DFT results

Compound & Space group & System & Method & Remark & Result \\
\hline
orthorhombic CsLi₂O₄RbZn₂ & C222 & [001] axis strained by +2%, remaining dimensions unchanged & optB88-vdW & - & computed smallest direct gap 2.453 eV \\
Y3RuNi2 & P4/mmm & - & r2SCAN+rVV10 & - & formation energy -0.35 eV per atom \\
MgSc2SiO6 & R-3 & - & HSE & - & computed smallest direct gap 6.626 eV \\
tetragonal Nb₅Ni & P4/mmm & - & SevenNet-l3i5 (machine-learned potential) & - & elastic constant C44 27.89 GPa; Poisson's ratio (Hill average) 0.409; longitudinal speed of sound in a polycrystal 5.031 km/s; transverse speed of sound in a polycrystal 1.977 km/s; elastic Debye temperature 258.7 K \\
tetragonal BaNi₄Si₄Sr₃ & I4mm & at 4 GPa & HSEsol+SOC & - & density of states within about 0.4 eV of the Fermi level 0.491 states/eV per atom \\
Fe2Al3Ga & C2 & -0.5% biaxial strain in the (001) plane & CHGNet 0.3.0 (machine-learned potential) & - & volume 13.0 Å³ per atom \\
monoclinic Cd₂Rb₂S₄Sr & C2/m & - & r2SCAN+D3(BJ) & - & computed smallest direct gap 2.196 eV \\
L11-ordered AuCu & - & - & r2SCAN+SOC & - & density of states within about 0.2 eV of the Fermi level 0.293 states/eV per atom; mean Fermi velocity 11.27 10⁵ m/s \\
rhombohedral B₂FeInO₆ & R-3 & +1% uniaxial strain parallel to [11-20] & r²SCAN & not the ground state & net magnetic moment 0.50 μB per atom \\
Na2LiRhCl6 & R3 & - & r²SCAN & without LO-TO splitting & highest zone-center phonon frequency 323 cm⁻¹ \\
orthorhombic Cl₃IMgRb₂ & Immm & - & DFT-LDA & - & mean electron effective mass 0.36 electron masses \\
GaIn4As3P2 & R3m & at 3 GPa & PET-OMat-S (machine-learned potential) & without LO-TO splitting & highest zone-center phonon frequency 328 cm⁻¹ \\
BaRaPdO3 & C2/c & - & GGA-PBEsol & - & bulk modulus 96 GPa \\
cubic Hf₃O₈Si & P-43m & - & r²SCAN & without LO-TO splitting & highest zone-center phonon frequency 829 cm⁻¹ \\
trigonal Ge₂LaMgPd₂ & P-3m1 & - & vdW-DF-cx & - & computed band gap 0.00 eV \\
orthorhombic GaMgPdPt & Pmmm & - & optB88-vdW & - & density of states within about 0.2 eV of the Fermi level 0.382 states/eV per atom; mean Fermi velocity 6.997 10⁵ m/s \\
tetragonal GeMgP₂ & P-4m2 & -0.5% uniaxial strain parallel to [100] & r²SCAN & - & lowest optical phonon at the zone centre (negative if imaginary) 106.0 cm⁻¹ \\
tetragonal Ni₅SeZn & P4/mmm & - & AM05 & doubtful: the average over energy may be far from the value at the Fermi level itself, and can even change the other way & density of states within about 0.2 eV of the Fermi level 0.428 states/eV per atom \\
tetragonal AlBCu₂Se₄ & I-4 & - & r2SCAN+D4 & - & volume 19.0 Å³ per atom \\
orthorhombic CdCu₂O₃ & Pmmn & - & MACE-MPA-0 (machine-learned potential) & - & formation energy -0.82 eV per atom \\
monoclinic BrCl₂HRb₄ & P2/m & -1% uniaxial strain parallel to [100] & r²SCAN & - & energy relative to the unstrained cell 0.169 meV/atom; uniaxial stress, positive in tension -0.149 GPa \\
rhombohedral BaBi₂S₄ & R-3m & - & DFT-LDA & without LO-TO splitting & highest zone-center phonon frequency 266 cm⁻¹ \\
Ga3AlAs3N & R3m & - & r²SCAN & - & computed band gap 0.00 eV \\
cubic F₆KTa & Fm-3m & - & HSE06+BSE & - & binding energy of the lowest direct exciton 4.854 eV; energy of the lowest bright exciton 4.559 eV; refractive index at 589 nm with excitons 1.404 \\